Ag4GeCS6 [Cm], (010) surface, 11.8 Å film by PBE -> surface energy per unit area 0.0 J/m²
ordered W0.5Mo0.5Ge0.5Si1.5 [P4mm, No. 99], (110) slab, 6.8 Å film by PET-MAD-S 1.6 (machine-learned potential) -> surface energy per unit area 2.0 J/m²
nickel monosilicide [Pmmn, No. 59], (010) slab, 4.9 Å film by PW91 (remark: doubtful: it includes the strain energy of another functional's geometry) -> surface energy per unit area 1.6 J/m²
marcasite-type ruthenium ditelluride [Pnnm, No. 58], (010) slab, 9.6 Å film by PBE (remark: doubtful: it includes the strain energy of another functional's geometry) -> surface energy per unit area 0.9 J/m²
B20 CoSi [P213], (001) surface, 11.0 Å film by RPBE (remark: doubtful: it includes the strain energy of another functional's geometry) -> surface energy per unit area 1.7 J/m²
4H-copper [P6_3/mmc, No. 194], (0001) slab, 4.2 Å film by PBE+D4 (remark: doubtful: it includes the strain energy of another functional's geometry) -> surface energy per unit area 1.9 J/m²; vs experiment: Cu (Fm-3m): mean surface energy 1.72 J/m² (polycrystal)
fluorite-type cobalt disilicide, (110) slab, 7.5 Å film by PBEsol -> surface energy per unit area 2.0 J/m²
Hf4AuZn [C2/m, No. 12], (100) slab, 17.0 Å film by PBEsol -> surface energy per unit area 2.8 J/m²
FeSi-type RuGe, (001) slab, 4.9 Å film by PET-OMAD-S (machine-learned potential) -> surface energy per unit area 1.5 J/m²
bismuth antimonide [P2_1/m, No. 11], (010) slab, 6.7 Å film by PET-OMat-S (machine-learned potential) -> surface energy per unit area 0.5 J/m²
α-sodium cobalt oxide, (11-20) slab, 4.4 Å film by revPBE (remark: doubtful: it includes the strain energy of another functional's geometry) -> surface energy per unit area 1.4 J/m²
rock-salt cadmium(II) telluride [Fm-3m, No. 225], (110) slab, 10.7 Å film by MACE-MPA-0 (machine-learned potential) -> surface energy per unit area 0.3 J/m²
CaN2 [I4/mmm], (100) surface, 7.2 Å film by PET-OMAD-S (machine-learned potential) -> surface energy per unit area 0.6 J/m²
gallium monoselenide [P6_3/mmc, No. 194], (10-10) slab, 13.3 Å film by PBE -> surface energy per unit area 0.3 J/m²
galena (lead monosulfide), (001) slab, 11.8 Å film by PET-MAD-S 1.6 (machine-learned potential) -> surface energy per unit area 0.2 J/m²
zabuyelite (Li2CO3) [C2/c], (001) surface, 11.5 Å film by PBEsol (remark: doubtful: it includes the strain energy of another functional's geometry) -> surface energy per unit area 0.3 J/m²